We ran PBE+D3(BJ) on ordered GaTe0.5Se0.5 [R3m] (-1.5% biaxial strain in the (0001) plane) and found that its (0001) out-of-plane strain is 1.068 %.

We ran DFT (LDA) on ordered Sn0.25Si0.25Ge0.5 [R3m] (-0.8% biaxial strain in the (0001) plane) and found that its (0001) out-of-plane strain is 0.368 %.

When α-Ti (+2.4% biaxial strain in the (0001) plane) is calculated with DFT-PBEsol, the (0001) out-of-plane strain is -1.850 %.

We ran DFT-PBEsol on ordered CdS0.6Se0.4 [R3m] (+1% biaxial strain in the (0001) plane) and found that its (0001) out-of-plane strain is -0.898 %.

When AgIn [P3m1] (+2.4% biaxial strain in the (0001) plane) is calculated with DFT-r2SCAN, the (0001) out-of-plane strain is -2.144 %.

When HfSiC2 [P6_3mc] (-0.8% biaxial strain in the (0001) plane) is calculated with DFT-PBEsol, the (0001) out-of-plane strain is 0.728 %.

When Al5PAs4 [R3m] (+1% biaxial strain in the (0001) plane) is calculated with DFT-PBE, the (0001) out-of-plane strain is -0.484 %.

We ran DFT-PBEsol on ordered ScGa0.5Al0.5O3 [R3] (+3% biaxial strain in the (0001) plane) and found that its (0001) out-of-plane strain is -2.285 %.

When GaS [P-6m2] (+3% biaxial strain in the (0001) plane) is calculated with PBE+D3(BJ), the (0001) out-of-plane strain is -1.939 %.

We ran DFT-PBEsol on CaCdZnSb2 [P3m1] (-2% biaxial strain in the (0001) plane) and found that its (0001) out-of-plane strain is 1.596 %.

When ZrMoCS [P-6m2] (-0.5% biaxial strain in the (0001) plane) is calculated with DFT-PBEsol, the (0001) out-of-plane strain is 0.413 %.

We ran DFT-PBEsol on ordered PbS0.5Se0.5 [R-3m] (+0.5% biaxial strain in the (0001) plane) and found that its (0001) out-of-plane strain is -0.544 %.

We ran PBE+D3(BJ) on SnO2 [P6_3mc] (+1.5% biaxial strain in the (0001) plane) and found that its (0001) out-of-plane strain is -2.231 %.

When ordered Hf0.6Zr0.4STe [P3m1] (+0.5% biaxial strain in the (0001) plane) is calculated with r²SCAN+D3(BJ), the (0001) out-of-plane strain is -0.289 %.

We ran DFT-PBE on Ga2AlNAs2 [P3m1] (+0.75% biaxial strain in the (0001) plane) and found that its (0001) out-of-plane strain is -0.377 %.

We ran DFT-PBE on La2NP [R-3m] (-4.5% biaxial strain in the (0001) plane) and found that its (0001) out-of-plane strain is 3.583 %.

When Fe3Co3S8 [R-3m] (+3% biaxial strain in the (0001) plane) is calculated with DFT-PBE (remark: doubtful), the (0001) out-of-plane strain is -2.602 %.

We ran DFT-PBE on BaAlGe [P-6m2] (+1.5% biaxial strain in the (0001) plane) and found that its (0001) out-of-plane strain is -0.859 %.

When delta-WN [P-6m2] (-1.6% biaxial strain in the (0001) plane) is calculated with DFT-PBEsol, the (0001) out-of-plane strain is 1.111 %.

When ZnNi3O4 [R-3m] (+2% biaxial strain in the (0001) plane) is calculated with DFT-PBEsol, the (0001) out-of-plane strain is -2.350 %.

We ran DFT-PBEsol on InAlN2 [P3m1] (-1% biaxial strain in the (0001) plane) and found that its (0001) out-of-plane strain is 0.570 %.

We ran DFT-PBE on AgAuCd2Bi2 [R3m] (+0.5% biaxial strain in the (0001) plane) and found that its (0001) out-of-plane strain is -0.655 %.

We ran DFT-r2SCAN on AgAuCuSn [P3m1] (-3% biaxial strain in the (0001) plane) and found that its (0001) out-of-plane strain is 3.944 %.

We ran PBE+D3(BJ) on W4Se7Te [P3m1] (+2% biaxial strain in the (0001) plane) and found that its (0001) out-of-plane strain is -0.761 %.

When ordered Hf0.75Ti0.25N [R-3m] (+2% biaxial strain in the (0001) plane) is calculated with DFT-PBEsol, the (0001) out-of-plane strain is -1.674 %.

We ran DFT-PBEsol on TaW2MoN4 [P3m1] (+1.2% biaxial strain in the (0001) plane) and found that its (0001) out-of-plane strain is -1.067 %.

We ran DFT-PBE on α-LiAlO2 [R-3m] (+1% biaxial strain in the (0001) plane) and found that its (0001) out-of-plane strain is -0.219 %.

When wurtzite CdS (+2% biaxial strain in the (0001) plane) is calculated with DFT-PBE, the (0001) out-of-plane strain is -1.725 %.

We ran PBE+D3(BJ) on ordered AlTe0.25Se0.5S0.25 [P3m1] (-1.5% biaxial strain in the (0001) plane) and found that its (0001) out-of-plane strain is 0.824 %.

We ran DFT-PBE on epsilon-Ni3N (+1% biaxial strain in the (0001) plane) and found that its (0001) out-of-plane strain is -1.128 %.

We ran DFT-PBE on MgY2Te4 [P-6m2] (-1% biaxial strain in the (0001) plane) and found that its (0001) out-of-plane strain is 0.664 %.

When PbBrI [P3m1] (+1.6% biaxial strain in the (0001) plane) is calculated with rev-vdW-DF2, the (0001) out-of-plane strain is -1.838 %.